First-principles data

## K3Y2SbTe6 (C2/m)
r²SCAN+rVV10 results
electron effective mass at 4° from the normal to the ab plane: 0.99 mₑ
electron m* at 4° relative to the a axis: 1.6 mₑ
electron mass parallel to the b-axis: 2.9 mₑ

## SmMn6Sn6 (P6/mmm)
DFT (r2SCAN) results
5p-projected electron count per Sn site in the occupied bands: 3.0
barycentre of the filled part of the Sn 5p band referenced to the Fermi energy: -3.19 eV

## LiTlCl4 (C2/m)
r²SCAN+rVV10 shifted to the HSE06 gap results
photon energy hν at the 1 per micron onset of direct absorption: 3.39 eV
theoretical blueshift of the absorption onset from the bandgap: 0.14 eV
photon energy hν at the 10 per micron onset of direct absorption: 3.98 eV
direct optical absorption coefficient α at λ = 589 nm: 0.00 per μm
limiting efficiency of a 0.5-micrometre-thick solar cell based on the direct absorption spectrum: 1.7 %

## Ta4Nb2Si3C3 (C2/c)
DFT (r2SCAN) results
ΔE_f: -0.6 eV atom⁻¹

## Cs2NiMnS4 (Fddd)
r²SCAN+rVV10 results
Ni 3d projected DOS at the Fermi level (states/eV per Ni atom): 0.53
Mn 3d projected DOS at the Fermi level (states/eV per Mn atom): 0.58
S 3p projected DOS at the Fermi level (states/eV per S atom): 0.37

## CaNi2(VO)2(PO4)4 (Pmc21)
r²SCAN+U shifted to the HSE06 gap results
theoretical blueshift of the absorption onset from the bandgap: 0.01 eV
photon energy hν at the 10 per micron onset of direct absorption: 2.75 eV
direct optical absorption coefficient α at λ = 589 nm: 0.00 per μm
limiting efficiency of a 0.5-micrometre-thick solar cell based on the direct absorption spectrum: 12.8 %

## Pd7InBi2Te2 (I4/mmm)
DFT (r2SCAN) results
average atomic basin volume of palladium from Bader analysis: 18.2 Å^3
average atomic basin volume of indium from Bader analysis: 14.6 Å^3
average atomic basin volume of bismuth from Bader analysis: 28.3 Å^3
average atomic basin volume of tellurium from Bader analysis: 28.0 Å^3

## La2GaAlO6 (C2/m)
DFT (r2SCAN) results
∂E_g/∂p: 1.3 meV/GPa
theoretical derivative of the band gap with respect to ln V: -0.25 eV
theoretical logarithmic volume derivative of the minimum direct bandgap: 0.15 eV
bulk modulus B: 194 GPa

## CsV(SO4)2 (R-3)
r²SCAN+U results
on-site magnetic moment m_V: 1.58 Bohr magnetons

## KSbPo2 (C2/c)
r²SCAN+rVV10 results
Bader partial charge averaged over K sites: 0.77 e
Bader partial charge averaged over Sb sites: 0.35 e
Bader partial charge averaged over Po sites: -0.56 e

## HfCrCo4 (F-43m)
DFT (r2SCAN) results
lightness (L*): 82
CIE 1976 a* coordinate: -1
b* value: 3
CIELAB chroma C*: 3

## Zr2Ni2As3 (C2/m)
DFT (r2SCAN) results
volume-normalized absorption cross section of a small nanosphere in water (400–700 nm): 14 μm²/μm³
volume-normalized absorption cross section of a small nanosphere in water (700–1350 nm): 5.6 μm²/μm³

## CuAgIn2 (Imm2)
DFT (r2SCAN) results
ε_1 at 633 nm: -17
imaginary part of the relative permittivity at 633 nm: 24

## ScZrCu (I4mm)
DFT (r2SCAN) results
unscreened free-electron (Drude) plasma energy: 3.28 eV
minimum principal-axis bare plasma energy ħω_p,min: 2.27 eV
ħω of the lowest plasmon: 14.35 eV
plasmonic figure of merit −ε′/ε″ at 633 nm: 0.04
total solar absorptance of an opaque surface: 40 %
light transmittance τ_v of a 10 nm layer: 22 %

## YPdPt (Cmcm)
DFT (r2SCAN) results
unscreened free-electron (Drude) plasma energy: 4.57 eV
minimum principal-axis bare plasma energy ħω_p,min: 4.13 eV
ħω of the lowest plasmon: 11.69 eV
plasmonic figure of merit −ε′/ε″ at 633 nm: 0.05
total solar absorptance of an opaque surface: 44 %
light transmittance τ_v of a 10 nm layer: 29 %

## Rb3Cu5O4 (P21/c)
DFT (r2SCAN) results
4p-projected electron count per Rb site in the occupied bands: 6.0
VBM-referenced center of mass of the occupied Rb 4p partial DOS: -11.17 eV
3d-projected electron count per Cu site in the occupied bands: 9.6
VBM-referenced center of mass of the occupied Cu 3d partial DOS: -1.90 eV
2p-projected electron count per O site in the occupied bands: 5.2
VBM-referenced center of mass of the occupied O 2p partial DOS: -3.98 eV

## Mn3Pt12Si (P4/mmm)
DFT (r2SCAN) results
ρλ product along the least favorable axis: 14.8 ×10⁻¹⁶ Ω m²
spin polarization P of the electric current: 10 %

## Sc2RuGe2 (C2/m)
DFT (r2SCAN) results
ρλ product along the least favorable axis: 49.4 ×10⁻¹⁶ Ω m²

## Sc2AlGe (P21/m)
DFT (r2SCAN) results
ρλ product along the least favorable axis: 47.4 ×10⁻¹⁶ Ω m²

## La3Al2Si2 (Immm)
DFT (r2SCAN) results
elastic stiffness C44: 40.2 GPa
elastic stiffness C55: 42.6 GPa
elastic stiffness C66: 64.7 GPa

## Ruddlesden–Popper NaPrTiO4
DFT (r2SCAN) results
remark: 4f levels left out
∂E_g/∂p: 19.5 meV/GPa
theoretical derivative of the band gap with respect to ln V: -2.43 eV
theoretical logarithmic volume derivative of the minimum direct bandgap: -3.37 eV
bulk modulus B: 125 GPa

## CaScSn (P4/nmm)
DFT (r2SCAN) results
Sc-projected spin moment magnitude from a calculation with spin-orbit coupling: 0.51 Bohr magnetons
total m_s (with SOC): 1.00 μB per formula unit

## Li2SiAs2 (Ibam)
DFT (r2SCAN) results
VB1–VB2 splitting: 0.08 eV

## ZnSc2GeO6 (R3)
r²SCAN shifted to the HSE06 gap results
long-wavelength index of refraction: 1.98
ε_inf: 3.92
refractive index n (λ = 589 nm): 2.01
long-wavelength birefringence: 0.039
birefringence at 589 nm: 0.041
Abbe number V_d: 41

## Ag3Zn2 (C2/m)
DFT (r2SCAN) results
ħω_p: 8.56 eV
root-mean-square Fermi velocity: 13.8 ×10⁵ m/s
ρ_0 × λ: 9.56 ×10⁻¹⁶ Ω m²
lowest Drude plasma frequency: 7.68 eV
largest principal value of ω_p: 9.36 eV
best-axis ρλ: 8.40 ×10⁻¹⁶ Ω m²

## Ca3HfZr2N6 (C2/m)
r²SCAN shifted to the HSE06 gap results
n (λ = 589 nm, E at 34° to c): 3.28
RI at 589 nm (along b): 3.49
principal refractive index at 589 nm (49° from a): 3.50

## C12H14AgN3O3S (Pc)
r²SCAN+rVV10 results
mean atomic volume: 9 Å³/atom

## Bi3Te4 (Cmmm)
r²SCAN+rVV10 results
DOS at the Fermi level: 0.41 per eV per atom

## PtCu2Sn4 (R-3m)
DFT (r2SCAN) results
lightness (L*): 85
CIE 1976 a* coordinate: -1
b* value: -3
CIELAB chroma C*: 3

## Sc2MgRh5B2 (P4/mbm)
DFT (r2SCAN) results
ε″ (interband, 3 eV): 13
ε″ (interband, 5 eV): 10

## MgTiRh4Zn2 (P4/mmm)
DFT (r2SCAN) results
modulus of rigidity: 81.5 GPa
elastic modulus (E): 213 GPa
Poisson's coefficient ν: 0.31
volumetric mass density: 9.21 g/cc
bulk modulus B: 182 GPa
universal anisotropy index (5G_V/G_R + K_V/K_R − 6): 0.25

## MgFePdPt (F-43m)
DFT (r2SCAN) results
on-site magnetic moment m_Fe: 3.43 Bohr magnetons
on-site magnetic moment m_Pd: 0.15 Bohr magnetons
on-site magnetic moment m_Pt: 0.25 Bohr magnetons